[r2SCAN] InGaZnO₄ (space group P2/m, no. 10), Hf-O pair (Hf_In–Oᵢ), with its cations ordered, in its lowest form at each charge (remark: the supercell may bias an open shell's anisotropy; not checked against measurements): lowest principal value of the elastic dipole tensor for q = +2, EF = E_VBM (positive = expansive) = 4.1 eV, intermediate principal value of the elastic dipole tensor (positive = expansive) for charge state +2, Fermi level at the VBM = 11.8 eV, P1 in the +2 charge state for EF = Ev (elastic dipole principal values ordered P1 ≥ P2 ≥ P3, positive for dilatation of the crystal) = 26.1 eV